Calculated properties

FeMg₃O₈Si₂ in Pmc2₁, +0.75% [010] uniaxial strain by DFT (r2SCAN) → mean electron mass 2.82 electron masses
ordered Sc₀.₅In₀.₅N in R-3m by DFT-LDA → mean electron mass 0.70 electron masses
HgSe₄TeZn₄ in Imm2 by DFT (r2SCAN) → mean electron mass 0.09 electron masses
WSe₂ (tungsten(IV) selenide), nanosheet, under an in-plane biaxial strain of -0.5% by DFT (PBEsol) → mean electron mass 0.56 electron masses
TlInSeTe in Ima2, +2% biaxial strain in the (010) plane, other dimensions held by DFT (PBEsol) → mean electron mass 0.42 electron masses
Ca₃O₄Zn in Pm-3m by DFT (PBE) → mean electron mass 0.19 electron masses
RbNaH2O2 in Pm by DFT (PBE) → mean electron mass 0.53 electron masses
Au₃PS₄ in Pmn2₁ by AM05+U → mean electron mass 0.46 electron masses
BVO4 in I-4, -0.8% uniaxial strain along [110] by vdW-DF (remark: doubtful) → mean electron mass 2.96 electron masses
2H-stannic sulfide, biaxially strained by +0.8% in the (0001) plane by PBE+D3(BJ) → mean electron mass 0.39 electron masses
NaLiGa2Se4 in C2221, +1.5% uniaxial strain along [010] by r2SCAN+D3(BJ)-ATM → mean electron mass 0.30 electron masses
Hf₂KLaO₆ in I-42m by DFT (PBEsol) (remark: doubtful) → mean electron mass 2.03 electron masses
InN₅Sc₃Y in Cm by DFT (PBEsol) → mean electron mass 0.38 electron masses
Al₂O₆ScY in P-3m1 by DFT (r2SCAN) → mean electron mass 0.44 electron masses
delafossite CuO₂Rh, +0.8% [1-100] uniaxial strain by DFT (PBEsol) (remark: doubtful) → mean electron mass 0.53 electron masses
LiZnP (lithium zinc phosphide) in F-43m, +2% equibiaxial strain in (001), other strain components zero by DFT (PBE) (remark: doubtful: the result may have an error that comes from the set-up or the analysis) → mean electron mass 0.33 electron masses
LiZnPO4 in Pnma by DFT (PBEsol) → mean electron mass 0.45 electron masses
ordered InP₀.₈₇₅As₀.₁₂₅ in Cm, biaxially strained by -3% in the (010) plane by DFT (r2SCAN) → mean electron mass 0.08 electron masses
rutile SnO2 in P42/mnm by DFT (PBE) → mean electron mass 0.17 electron masses [measured: electron mass = 0.3 m_e (density-of-states)]
orthorhombic lithium selenoindate by WC → mean electron mass 0.21 electron masses
AlGaIn₂O₆ in R3, at 8 GPa by RPBE → mean electron mass 0.25 electron masses
AsBi₄IO₄ in C2/m by DFT (r2SCAN) → mean electron mass 0.17 electron masses
InGa3Te4 in P3m1 by PBE+D3(BJ) (remark: doubtful: the gap is so narrow that the bands may be inverted) → mean electron mass 0.29 electron masses
CrBr₂ (chromous bromide) in P-1 by PBE+D3(BJ) (remark: doubtful: the k-points may have missed a band edge, or a crossing of bands) → mean electron mass 1.51 electron masses